Relaxed structures from a DFT study of the reaction Si-H* + La(iPrCp)3 → Si-La(iPrCp)2* + iPrCpH (ligand exchange on a hydrogen-ended surface) on Si(100)-(2×1), with one H on each dimer atom

They can include metastable forms, forms that only their symmetry keeps from distorting, and reference structures, such as a clean host or a free molecule. Many lattices were held, and may come from another functional. Learned potentials proposed many of the starting structures, and made any amorphous part.

A free molecule (24 C, 33 H and 1 La atoms), relaxed in r2SCAN+rVV10:
58
pbc="F F F"
La 0.216 0.414 -0.438
C -0.716 2.406 1.338
C 0.412 1.864 2.002
C 1.731 2.571 2.185
C 2.541 2.554 0.883
C 2.554 1.985 3.326
C 0.075 0.551 2.404
C -1.249 0.283 1.988
C -1.741 1.436 1.335
H -0.78 3.403 0.918
H 1.511 3.62 2.423
H 3.468 3.128 0.97
H 1.971 2.982 0.05
H 2.83 1.526 0.627
H 2.846 0.953 3.108
H 3.471 2.561 3.476
H 1.989 1.984 4.262
H 0.714 -0.129 2.95
H -1.801 -0.629 2.181
H -2.737 1.566 0.931
C -0.273 0.575 -3.202
C -1.494 1.003 -2.623
C -2.775 0.207 -2.615
C -2.707 -0.907 -1.564
C -4.005 1.079 -2.388
C -1.257 2.262 -2.025
C 0.1 2.604 -2.228
C 0.709 1.56 -2.962
H -0.13 -0.35 -3.749
H -2.871 -0.272 -3.598
H -2.657 -0.478 -0.553
H -1.836 -1.553 -1.722
H -3.594 -1.548 -1.586
H -4.066 1.879 -3.129
H -3.978 1.542 -1.396
H -4.918 0.482 -2.447
H -1.986 2.866 -1.503
H 0.573 3.528 -1.919
H 1.737 1.532 -3.3
C 0.922 -2.258 -1.107
C 1.099 -2.199 0.301
C 0.368 -3.002 1.344
C -1.027 -3.427 0.895
C 1.195 -4.235 1.729
C 2.205 -1.353 0.543
C 2.71 -0.902 -0.701
C 1.922 -1.47 -1.72
H 0.179 -2.848 -1.629
H 0.263 -2.379 2.244
H -0.973 -4.092 0.027
H -1.647 -2.568 0.62
H -1.541 -3.97 1.694
H 2.187 -3.947 2.083
H 0.7 -4.809 2.519
H 1.327 -4.888 0.86
H 2.612 -1.116 1.52
H 3.568 -0.257 -0.849
H 2.052 -1.321 -2.782

A slab (24 C, 57 H, 1 La and 56 Si atoms), relaxed in r2SCAN+rVV10 with the first 32 atoms held:
138
Lattice="10.8715 0 0 0 10.8715 0 0 0 30" pbc="T T F"
H 0.806 0.806 6.006
H 6.239 0.804 6
H 1.912 1.912 6.006
H 7.35 1.914 6
H 3.524 3.524 6.006
H 8.957 3.522 6
H 4.63 4.63 6.006
H 10.068 4.632 6
H 0.804 6.239 6
H 6.242 6.242 6.006
H 7.348 7.348 6.006
H 1.914 7.35 6
H 3.522 8.957 6
H 8.959 8.959 6.006
H 4.632 10.068 6
H 10.066 10.066 6.006
Si 0 0 6.928
Si 5.436 0 6.928
Si 2.718 2.718 6.928
Si 8.154 2.718 6.928
Si 0 5.436 6.928
Si 5.436 5.436 6.928
Si 2.718 8.154 6.928
Si 8.154 8.154 6.928
Si 4.077 1.359 8.287
Si 9.513 1.359 8.287
Si 1.359 4.077 8.287
Si 6.795 4.077 8.287
Si 4.077 6.795 8.287
Si 9.513 6.795 8.287
Si 1.359 9.513 8.287
Si 6.795 9.513 8.287
Si 8.132 0.021 9.642
Si 5.461 2.69 9.641
Si 10.851 2.738 9.642
Si 8.176 5.415 9.644
Si 2.693 5.462 9.638
Si 0.021 8.133 9.643
Si 5.411 8.181 9.641
Si 2.743 10.848 9.645
Si 1.36 1.356 10.919
Si 4.075 4.077 10.902
Si 6.793 6.803 10.914
Si 9.508 9.511 10.921
Si 6.795 1.35 11.083
Si 9.511 4.07 11.078
Si 1.361 6.8 11.079
Si 4.083 9.516 11.088
Si 2.724 2.722 12.222
Si 5.43 5.437 12.211
Si 8.142 8.161 12.242
Si 0.001 10.865 12.235
Si 8.153 2.706 12.478
Si 0 5.434 12.466
Si 2.722 8.157 12.482
Si 5.444 10.868 12.499
Si 9.589 1.276 13.727
Si 4.008 1.448 13.718
Si 1.434 4.006 13.705
Si 6.713 4.151 13.691
Si 4.154 6.715 13.71
Si 9.43 6.856 13.703
Si 1.291 9.589 13.729
Si 6.868 9.43 13.767
Si 2.212 0.533 14.921
Si 0.504 2.225 14.924
Si 4.926 3.251 14.925
Si 3.215 4.937 14.928
Si 7.653 5.91 14.925
Si 5.944 7.608 14.948
Si 10.375 8.625 14.923
Si 8.694 10.344 14.958
H 2.589 0.194 16.314
H 0.126 2.62 16.311
H 5.323 2.929 16.323
H 2.836 5.305 16.324
H 8.037 5.495 16.304
H 5.542 7.929 16.345
H 10.725 8.209 16.31
H 8.387 10.721 16.381
H 5.66 0.801 16.704
H 4.533 10.324 16.883
H 2.606 8.798 17.115
H 0.553 10.369 17.12
H 6.252 10.087 17.209
H 7.997 7.761 17.272
C 5.423 10.793 17.31
H 7.426 2.039 17.789
H 3.187 7.292 17.849
H 0.741 7.594 18.138
C 2.747 8.271 18.064
C 0.534 10.49 18.195
H 4.229 2.213 18.332
H 0.039 1.779 18.426
C 7.96 7.793 18.354
H 3.096 0.855 18.519
H 3.461 8.846 18.662
C 5.194 0.312 18.767
C 7.408 1.712 18.823
C 1.421 8.122 18.819
H 5.882 8.486 18.767
C 0.279 0.828 18.883
C 4.025 1.296 18.895
H 9.964 7.031 18.939
C 6.853 8.191 19.14
C 0.85 9.48 19.14
C 8.999 7.416 19.228
H 4.911 10.283 19.328
C 6.435 0.859 19.412
La 8.867 10.221 19.476
H 9.15 2.791 19.695
C 8.311 2.123 19.829
H 1.987 6.268 19.786
H 3.865 1.574 19.94
C 1.622 7.261 20.061
C 0.392 0.569 20.262
C 0.729 10.073 20.421
C 7.202 8.073 20.503
H 0.694 7.139 20.627
C 8.543 7.608 20.553
H 2.364 7.714 20.726
C 6.769 0.731 20.777
H 4.944 6.629 20.918
C 7.929 1.503 21.035
H 0.256 1.287 21.06
H 5.516 8.992 21.394
H 0.922 9.578 21.365
H 6.202 0.17 21.508
H 9.105 7.381 21.451
C 6.246 8.213 21.655
C 5.464 6.905 21.839
H 8.417 1.622 21.996
H 6.145 6.087 22.095
H 4.724 7 22.639
H 7.505 9.537 22.851
C 6.935 8.608 22.958
H 7.626 7.825 23.283
H 6.203 8.752 23.757

A slab (24 C, 57 H, 1 La and 56 Si atoms), relaxed in r2SCAN+rVV10 with the first 32 atoms held:
138
Lattice="10.8715 0 0 0 10.8715 0 0 0 30" pbc="T T F"
H 0.806 0.806 6.006
H 6.239 0.804 6
H 1.912 1.912 6.006
H 7.35 1.914 6
H 3.524 3.524 6.006
H 8.957 3.522 6
H 4.63 4.63 6.006
H 10.068 4.632 6
H 0.804 6.239 6
H 6.242 6.242 6.006
H 7.348 7.348 6.006
H 1.914 7.35 6
H 3.522 8.957 6
H 8.959 8.959 6.006
H 4.632 10.068 6
H 10.066 10.066 6.006
Si 0 0 6.928
Si 5.436 0 6.928
Si 2.718 2.718 6.928
Si 8.154 2.718 6.928
Si 0 5.436 6.928
Si 5.436 5.436 6.928
Si 2.718 8.154 6.928
Si 8.154 8.154 6.928
Si 4.077 1.359 8.287
Si 9.513 1.359 8.287
Si 1.359 4.077 8.287
Si 6.795 4.077 8.287
Si 4.077 6.795 8.287
Si 9.513 6.795 8.287
Si 1.359 9.513 8.287
Si 6.795 9.513 8.287
Si 8.135 0.02 9.643
Si 5.467 2.686 9.639
Si 10.849 2.735 9.642
Si 8.176 5.411 9.65
Si 2.689 5.468 9.631
Si 0.016 8.139 9.642
Si 5.413 8.179 9.641
Si 2.745 10.847 9.651
Si 1.345 1.345 10.924
Si 4.077 4.083 10.88
Si 6.802 6.812 10.919
Si 9.509 9.514 10.931
Si 6.802 1.348 11.086
Si 9.507 4.056 11.086
Si 1.357 6.806 11.071
Si 4.096 9.518 11.095
Si 2.718 2.732 12.187
Si 5.43 5.437 12.196
Si 8.14 8.179 12.258
Si 10.853 10.869 12.267
Si 8.168 2.675 12.503
Si 10.861 5.443 12.453
Si 2.715 8.166 12.475
Si 5.48 10.853 12.514
Si 4.014 1.456 13.663
Si 1.426 4.012 13.671
Si 6.715 4.145 13.673
Si 4.152 6.722 13.686
Si 9.436 6.869 13.703
Si 1.282 9.582 13.744
Si 9.544 1.203 13.804
Si 6.943 9.466 13.827
Si 2.219 0.564 14.866
Si 0.493 2.232 14.885
Si 4.902 3.264 14.877
Si 3.199 4.948 14.896
Si 7.644 5.914 14.895
Si 5.937 7.627 14.916
Si 10.342 8.651 14.944
Si 8.663 10.366 15.248
H 2.656 0.307 16.259
H 0.197 2.64 16.295
H 5.259 2.933 16.289
H 2.823 5.303 16.299
H 8.022 5.476 16.275
H 5.512 7.919 16.319
H 10.762 8.139 16.291
H 5.109 0.754 16.706
H 7.812 0.974 17.085
H 1.303 9.957 17.069
H 7.595 7.492 17.232
H 5.954 10.157 17.2
H 6.969 2.453 17.267
H 3.035 8.238 17.415
H 4.21 10.305 17.452
C 5.155 10.85 17.477
C 7.538 1.746 17.887
H 9.52 2.854 17.999
H 0.921 7.199 18.08
C 1.05 10.113 18.106
H 0.765 1.446 18.219
H 3.372 6.728 18.269
C 7.781 7.73 18.268
H 4.411 2.505 18.414
C 2.958 7.734 18.383
C 8.739 2.328 18.532
H 9.793 6.852 18.617
C 0.776 0.485 18.717
La 9.17 10.125 18.678
C 5.371 0.597 18.855
C 1.506 7.682 18.875
H 5.912 8.764 18.871
C 6.747 1.16 19.006
H 3.315 1.258 19.035
C 8.941 7.398 18.998
C 4.318 1.683 19.131
H 3.579 8.282 19.101
C 6.904 8.421 19.128
C 1.004 9.09 19.086
H 5.239 10.694 19.622
C 8.673 2.086 19.869
H 1.809 5.819 19.929
C 0.518 0.235 20.083
H 4.429 2.095 20.138
C 1.421 6.821 20.131
C 7.461 1.346 20.162
C 8.773 7.887 20.315
C 0.655 9.715 20.307
C 7.51 8.522 20.404
H 0.397 6.718 20.497
H 9.398 2.4 20.608
H 0.301 0.973 20.844
H 2.026 7.254 20.935
H 9.476 7.774 21.128
H 7.141 1.047 21.154
H 0.56 9.225 21.267
H 6.219 9.887 21.392
H 5.165 7.649 21.466
C 6.845 9.024 21.656
C 5.907 7.944 22.212
H 8.545 10.214 22.341
H 6.479 7.052 22.485
C 7.846 9.462 22.722
H 5.381 8.303 23.102
H 8.437 8.61 23.072
H 7.331 9.883 23.59

A slab (24 C, 57 H, 1 La and 56 Si atoms), relaxed in r2SCAN+rVV10 with the first 32 atoms held:
138
Lattice="10.8715 0 0 0 10.8715 0 0 0 30" pbc="T T F"
H 0.806 0.806 6.005
H 6.239 0.804 6
H 1.912 1.912 6.005
H 7.35 1.914 6
H 3.524 3.524 6.005
H 8.957 3.522 6
H 4.63 4.63 6.005
H 10.068 4.632 6
H 0.804 6.239 6
H 6.242 6.242 6.005
H 7.348 7.348 6.005
H 1.914 7.35 6
H 3.522 8.957 6
H 8.959 8.959 6.005
H 4.632 10.068 6
H 10.066 10.066 6.005
Si 0 0 6.928
Si 5.436 0 6.928
Si 2.718 2.718 6.928
Si 8.154 2.718 6.928
Si 0 5.436 6.928
Si 5.436 5.436 6.928
Si 2.718 8.154 6.928
Si 8.154 8.154 6.928
Si 4.077 1.359 8.287
Si 9.513 1.359 8.287
Si 1.359 4.077 8.287
Si 6.795 4.077 8.287
Si 4.077 6.795 8.287
Si 9.513 6.795 8.287
Si 1.359 9.513 8.287
Si 6.795 9.513 8.287
Si 8.131 0.023 9.644
Si 5.46 2.694 9.644
Si 10.847 2.74 9.641
Si 8.176 5.411 9.64
Si 2.695 5.459 9.641
Si 0.022 8.132 9.643
Si 5.414 8.178 9.641
Si 2.743 10.849 9.641
Si 1.358 1.356 10.912
Si 4.076 4.076 10.915
Si 6.797 6.797 10.912
Si 9.514 9.514 10.92
Si 6.796 1.358 11.087
Si 9.504 4.069 11.079
Si 1.36 6.797 11.08
Si 4.084 9.519 11.081
Si 0.001 0.004 12.235
Si 2.715 2.715 12.224
Si 5.436 5.44 12.224
Si 8.152 8.155 12.231
Si 5.443 0 12.493
Si 8.153 2.71 12.495
Si 10.864 5.43 12.466
Si 2.724 8.163 12.473
Si 9.59 1.274 13.739
Si 3.995 1.437 13.723
Si 1.42 3.997 13.703
Si 6.709 4.154 13.722
Si 4.158 6.734 13.709
Si 9.439 6.863 13.709
Si 6.886 9.439 13.737
Si 1.292 9.59 13.718
Si 2.21 0.509 14.946
Si 0.508 2.214 14.943
Si 4.885 3.26 14.919
Si 3.194 4.957 14.903
Si 7.647 5.941 14.929
Si 5.946 7.648 14.945
Si 10.385 8.639 14.924
Si 8.694 10.34 14.956
H 2.597 0.138 16.342
H 0.144 2.599 16.336
H 5.185 2.941 16.341
H 2.814 5.329 16.298
H 8.037 5.545 16.315
H 5.568 8.018 16.342
H 10.769 8.252 16.316
H 8.363 10.658 16.366
H 7.431 3.112 16.786
H 5.803 0.992 17.182
C 7.604 2.282 17.462
C 6.748 1.176 17.674
H 3.348 3.276 18.003
H 7.952 7.387 18.068
H 0.174 10.868 18.25
C 8.745 2.107 18.276
H 9.59 2.781 18.344
H 0.988 3.973 18.387
H 8.789 5.084 18.485
C 7.361 0.329 18.624
H 2.855 5.647 18.573
H 6.635 6.334 18.594
H 10.042 9.461 18.621
H 3.943 0.751 18.752
H 10.323 6.977 18.772
H 1.247 2.278 18.857
C 7.579 6.794 18.909
C 8.603 0.903 19.003
C 3.025 3.527 19.025
H 6.958 10.258 18.976
C 1.509 3.314 19.092
C 10.597 10.294 19.066
H 4.44 5.188 19.208
C 3.363 4.993 19.287
C 8.612 5.757 19.339
C 4.086 1.254 19.701
C 9.946 6.444 19.651
H 7.358 7.482 19.732
H 0.53 9.882 19.684
C 9.65 0.299 19.897
C 3.726 2.595 19.977
H 10.703 5.721 19.963
La 6.57 2.6 20.085
H 1.149 3.534 20.102
H 10.244 1.119 20.323
H 3.048 5.293 20.291
C 8.152 4.935 20.517
H 9.82 7.169 20.463
H 8.471 9.517 20.672
H 9.824 3.487 20.769
C 4.647 0.69 20.868
C 9.047 10.368 21.047
H 5.01 10.546 20.976
C 8.874 3.875 21.114
H 6.216 5.876 21.127
C 4.06 2.851 21.332
C 6.979 5.126 21.298
H 8.377 0.109 21.663
H 9.83 9.975 21.702
C 4.628 1.678 21.879
H 3.907 3.782 21.86
C 8.161 3.421 22.249
C 6.994 4.205 22.368
H 4.977 1.557 22.897
H 8.477 2.635 22.926
H 6.241 4.114 23.139

A slab (24 C, 57 H, 1 La and 56 Si atoms), relaxed in r2SCAN+rVV10 with the first 32 atoms held:
138
Lattice="10.8715 0 0 0 10.8715 0 0 0 30" pbc="T T F"
H 0.806 0.806 6.005
H 6.239 0.804 6
H 1.912 1.912 6.005
H 7.35 1.914 6
H 3.524 3.524 6.005
H 8.957 3.522 6
H 4.63 4.63 6.005
H 10.068 4.632 6
H 0.804 6.239 6
H 6.242 6.242 6.005
H 7.348 7.348 6.005
H 1.914 7.35 6
H 3.522 8.957 6
H 8.959 8.959 6.005
H 4.632 10.068 6
H 10.066 10.066 6.005
Si 0 0 6.928
Si 5.436 0 6.928
Si 2.718 2.718 6.928
Si 8.154 2.718 6.928
Si 0 5.436 6.928
Si 5.436 5.436 6.928
Si 2.718 8.154 6.928
Si 8.154 8.154 6.928
Si 4.077 1.359 8.287
Si 9.513 1.359 8.287
Si 1.359 4.077 8.287
Si 6.795 4.077 8.287
Si 4.077 6.795 8.287
Si 9.513 6.795 8.287
Si 1.359 9.513 8.287
Si 6.795 9.513 8.287
Si 8.129 0.023 9.642
Si 5.46 2.691 9.643
Si 10.849 2.74 9.642
Si 8.177 5.413 9.641
Si 2.695 5.457 9.64
Si 0.022 8.131 9.642
Si 5.413 8.18 9.642
Si 2.742 10.85 9.643
Si 1.36 1.36 10.917
Si 4.075 4.072 10.913
Si 6.797 6.799 10.912
Si 9.509 9.512 10.915
Si 6.794 1.354 11.086
Si 9.509 4.072 11.08
Si 1.361 6.795 11.078
Si 4.083 9.52 11.084
Si 10.868 0.001 12.225
Si 2.718 2.718 12.237
Si 5.436 5.435 12.216
Si 8.147 8.16 12.235
Si 5.441 -0.001 12.501
Si 8.154 2.708 12.485
Si 10.869 5.433 12.472
Si 2.723 8.159 12.472
Si 9.585 1.268 13.728
Si 4.002 1.441 13.738
Si 1.425 4.002 13.72
Si 6.715 4.153 13.708
Si 4.158 6.724 13.702
Si 9.441 6.87 13.708
Si 6.877 9.436 13.75
Si 1.282 9.587 13.708
Si 2.2 0.505 14.931
Si 0.498 2.211 14.938
Si 4.909 3.264 14.929
Si 3.209 4.954 14.921
Si 7.657 5.932 14.918
Si 5.948 7.626 14.937
Si 10.376 8.651 14.93
Si 8.676 10.35 14.966
H 2.567 0.102 16.323
H 0.117 2.59 16.33
H 5.257 2.966 16.346
H 2.852 5.341 16.32
H 8.054 5.531 16.299
H 5.556 7.955 16.337
H 10.771 8.263 16.318
H 8.352 10.71 16.372
H 5.012 0.75 16.854
C 5.81 0.512 17.547
H 7.052 2.372 17.574
H 2.684 2.011 17.78
C 6.875 1.363 17.93
H 5.328 9.292 18.149
H 2.034 3.611 18.166
C 5.985 10.15 18.212
H 7.174 6.184 18.368
H 5.622 4.23 18.547
H 9.128 8.397 18.505
H 0.368 1.008 18.559
C 2.555 2.743 18.584
H 2.776 10.456 18.594
C 7.695 0.652 18.832
H 4.802 6.542 18.789
H 3.552 3.099 18.887
H 8.007 4.707 18.864
H 10.684 2.638 18.975
C 7.144 10.229 19.013
C 7.259 5.444 19.17
H 8.6 1.028 19.292
C 0.36 1.766 19.35
C 5.903 4.797 19.452
C 9.091 8.739 19.543
H 9.784 9.581 19.641
C 2.922 10.655 19.65
C 4.837 5.873 19.655
C 1.787 2.137 19.762
H 3.838 5.447 19.785
H 7.013 8.283 19.812
C 7.67 9.155 19.925
H 7.632 5.948 20.067
H 10.688 1.353 20.204
H 9.453 7.93 20.186
C 2.506 0.951 20.345
La 5.313 1.119 20.269
H 3.979 8.821 20.345
H 5.063 6.469 20.546
H 1.722 2.899 20.551
H 8.107 3.161 20.564
C 5.992 3.863 20.639
C 3.56 9.795 20.569
C 7.144 3.152 21.057
C 7.612 9.6 21.391
C 4.968 3.581 21.585
H 3.965 3.989 21.576
H 8.222 10.495 21.55
C 2.882 0.791 21.697
H 6.58 9.814 21.712
C 3.546 10.423 21.837
H 7.981 8.82 22.064
C 6.835 2.446 22.242
H 2.703 1.514 22.482
C 5.492 2.719 22.574
H 7.522 1.836 22.816
H 3.939 10.01 22.759
H 4.959 2.343 23.437

A slab (24 C, 57 H, 1 La and 56 Si atoms), relaxed in r2SCAN+rVV10 with the first 32 atoms held:
138
Lattice="10.8715 0 0 0 10.8715 0 0 0 30" pbc="T T F"
H 0.806 0.806 6.005
H 6.239 0.804 6
H 1.912 1.912 6.005
H 7.35 1.914 6
H 3.524 3.524 6.005
H 8.957 3.522 6
H 4.63 4.63 6.005
H 10.068 4.632 6
H 0.804 6.239 6
H 6.242 6.242 6.005
H 7.348 7.348 6.005
H 1.914 7.35 6
H 3.522 8.957 6
H 8.959 8.959 6.005
H 4.632 10.068 6
H 10.066 10.066 6.005
Si 0 0 6.928
Si 5.436 0 6.928
Si 2.718 2.718 6.928
Si 8.154 2.718 6.928
Si 0 5.436 6.928
Si 5.436 5.436 6.928
Si 2.718 8.154 6.928
Si 8.154 8.154 6.928
Si 4.077 1.359 8.287
Si 9.513 1.359 8.287
Si 1.359 4.077 8.287
Si 6.795 4.077 8.287
Si 4.077 6.795 8.287
Si 9.513 6.795 8.287
Si 1.359 9.513 8.287
Si 6.795 9.513 8.287
Si 8.13 0.022 9.644
Si 5.46 2.693 9.643
Si 10.848 2.74 9.641
Si 8.177 5.413 9.641
Si 2.695 5.458 9.642
Si 0.022 8.131 9.643
Si 5.413 8.179 9.641
Si 2.744 10.849 9.64
Si 1.363 1.36 10.911
Si 4.075 4.073 10.915
Si 6.796 6.798 10.913
Si 9.511 9.512 10.92
Si 6.795 1.356 11.086
Si 9.508 4.073 11.079
Si 1.36 6.795 11.081
Si 4.083 9.519 11.082
Si 0.008 0 12.225
Si 2.719 2.713 12.233
Si 5.438 5.435 12.221
Si 8.15 8.154 12.237
Si 5.437 0.003 12.497
Si 8.152 2.715 12.486
Si 10.869 5.43 12.474
Si 2.723 8.16 12.473
Si 9.601 1.284 13.717
Si 3.999 1.439 13.737
Si 1.428 3.999 13.716
Si 6.708 4.149 13.719
Si 4.154 6.722 13.704
Si 9.438 6.862 13.717
Si 6.875 9.436 13.742
Si 1.294 9.594 13.717
Si 0.513 2.21 14.947
Si 4.902 3.25 14.937
Si 3.21 4.948 14.92
Si 7.649 5.93 14.934
Si 5.941 7.629 14.939
Si 10.384 8.646 14.923
Si 8.696 10.353 14.928
Si 2.214 0.504 14.955
H 2.594 0.118 16.344
H 0.13 2.596 16.339
H 5.243 2.921 16.345
H 2.836 5.332 16.315
H 8.03 5.535 16.325
H 5.537 7.974 16.335
H 10.757 8.268 16.321
H 8.388 10.721 16.337
H 6.226 10.195 16.798
H 7.307 1.744 17.252
C 5.896 0.045 17.535
C 6.464 1.313 17.774
H 9.429 1.662 18.096
H 9.977 9.916 18.178
H 7.631 6.763 18.326
H 6.881 8.342 18.429
C 4.8 10.756 18.416
H 4.142 9.896 18.458
H 1.996 0.847 18.672
H 2.42 2.565 18.714
C 5.719 1.93 18.807
H 9.932 3.906 18.931
C 9.542 1.072 18.995
H 8.178 3.682 18.991
C 7.421 7.583 19.021
C 9.831 10.561 19.037
H 5.454 5.662 19.059
H 4.688 7.249 19.132
C 4.672 1.054 19.199
H 5.877 2.934 19.183
C 2.265 1.674 19.334
H 8.386 7.992 19.343
C 9.06 3.936 19.59
C 5.26 6.518 19.714
H 8.939 4.963 19.945
H 1.414 1.853 19.999
C 3.534 1.358 20.136
La 7.178 10.704 20.05
C 6.569 7.122 20.21
C 9.453 1.555 20.321
C 9.945 10.183 20.394
H 4.021 3.433 20.545
H 4.634 6.185 20.545
H 3.326 0.457 20.729
H 7.132 6.336 20.733
C 9.218 2.976 20.766
H 4.297 8.982 20.768
H 10.19 9.196 20.764
C 3.849 2.502 21.095
C 9.701 0.454 21.185
H 7.089 2.812 21.184
C 6.365 8.259 21.181
H 10.106 3.292 21.335
C 5.229 9.094 21.305
H 4.741 2.3 21.697
C 8.016 3.072 21.712
H 3.013 2.674 21.778
H 7.886 4.089 22.097
C 7.348 8.75 22.078
H 8.331 8.32 22.23
H 9.729 0.491 22.267
C 5.516 10.099 22.257
H 8.123 2.401 22.569
H 4.833 10.869 22.592
C 6.827 9.882 22.739
H 7.328 10.46 23.505

A slab (24 C, 57 H, 1 La and 56 Si atoms), relaxed in r2SCAN+rVV10 with the first 32 atoms held:
138
Lattice="10.8715 0 0 0 10.8715 0 0 0 30" pbc="T T F"
H 0.806 0.806 6.006
H 6.239 0.804 6
H 1.912 1.912 6.006
H 7.35 1.914 6
H 3.524 3.524 6.006
H 8.957 3.522 6
H 4.63 4.63 6.006
H 10.068 4.632 6
H 0.804 6.239 6
H 6.242 6.242 6.006
H 7.348 7.348 6.006
H 1.914 7.35 6
H 3.522 8.957 6
H 8.959 8.959 6.006
H 4.632 10.068 6
H 10.066 10.066 6.006
Si 0 0 6.928
Si 5.436 0 6.928
Si 2.718 2.718 6.928
Si 8.154 2.718 6.928
Si 0 5.436 6.928
Si 5.436 5.436 6.928
Si 2.718 8.154 6.928
Si 8.154 8.154 6.928
Si 4.077 1.359 8.287
Si 9.513 1.359 8.287
Si 1.359 4.077 8.287
Si 6.795 4.077 8.287
Si 4.077 6.795 8.287
Si 9.513 6.795 8.287
Si 1.359 9.513 8.287
Si 6.795 9.513 8.287
Si 8.13 0.022 9.643
Si 5.46 2.69 9.64
Si 10.848 2.743 9.643
Si 8.176 5.417 9.643
Si 2.694 5.459 9.642
Si 0.02 8.13 9.642
Si 5.414 8.177 9.644
Si 2.746 10.848 9.641
Si 1.364 1.359 10.909
Si 4.076 4.071 10.91
Si 6.798 6.8 10.922
Si 9.508 9.509 10.918
Si 6.795 1.356 11.084
Si 9.511 4.081 11.082
Si 1.356 6.795 11.081
Si 4.08 9.514 11.085
Si 2.718 2.718 12.23
Si 5.439 5.425 12.22
Si 0.007 10.868 12.215
Si 8.146 8.164 12.25
Si 8.154 2.719 12.478
Si 10.868 5.441 12.487
Si 2.715 8.154 12.477
Si 5.439 10.87 12.493
Si 9.595 1.277 13.696
Si 4.002 1.439 13.723
Si 1.431 3.999 13.721
Si 6.717 4.149 13.722
Si 4.15 6.707 13.697
Si 9.437 6.88 13.735
Si 1.278 9.587 13.718
Si 6.872 9.449 13.76
Si 2.208 0.507 14.928
Si 0.498 2.206 14.931
Si 4.926 3.229 14.944
Si 3.222 4.93 14.932
Si 7.645 5.938 14.94
Si 5.929 7.626 14.923
Si 10.36 8.678 14.953
Si 8.67 10.397 14.958
H 2.597 0.114 16.315
H 0.098 2.579 16.321
H 5.303 2.864 16.34
H 2.839 5.317 16.323
H 8.01 5.566 16.342
H 5.486 7.925 16.312
H 10.752 8.301 16.345
H 8.353 10.854 16.336
H 5.126 10.054 17.072
C 5.938 10.311 17.744
H 7.171 8.45 17.804
H 1.977 2.435 17.885
H 0.791 0.271 18.088
H 8.43 2.897 18.128
H 4.667 4.932 18.076
C 7.009 9.471 18.127
H 6.025 6.056 18.156
H 5.472 1.55 18.285
H 3.254 0.396 18.384
C 6.124 0.69 18.372
H 3.031 6.896 18.375
H 4.395 7.993 18.46
H 9.735 1.896 18.775
C 5.359 5.43 18.761
C 2.421 2.289 18.875
H 3.375 2.822 18.897
C 7.849 10.206 18.993
C 1.261 0.066 19.055
C 8.9 2.547 19.052
C 3.753 7.337 19.07
H 1.38 9.853 19.141
C 7.301 0.634 19.153
C 2.596 0.798 19.172
H 5.972 4.667 19.25
H 8.763 9.837 19.445
H 1.761 2.752 19.617
H 9.304 3.414 19.585
H 0.574 0.394 19.842
C 4.598 6.271 19.783
H 7.499 6.989 19.802
H 3.182 7.943 19.787
C 7.892 1.785 19.921
H 7.073 2.477 20.16
H 3.908 5.611 20.327
C 3.25 0.575 20.516
La 5.509 9.732 20.495
H 4.756 2.215 20.636
C 6.874 7.247 20.646
C 5.505 6.925 20.796
H 9.359 0.646 21.055
C 4.295 1.342 21.081
C 8.532 1.339 21.234
H 2.155 9.683 21.35
C 2.939 10.422 21.454
H 8.929 2.193 21.789
C 7.292 7.965 21.791
H 7.808 0.832 21.885
C 5.085 7.442 22.048
H 8.294 8.328 21.983
C 4.628 0.796 22.345
H 4.087 7.352 22.463
C 3.778 10.568 22.579
C 6.186 8.076 22.663
H 5.37 1.188 23.031
H 3.767 9.946 23.465
H 6.187 8.548 23.637
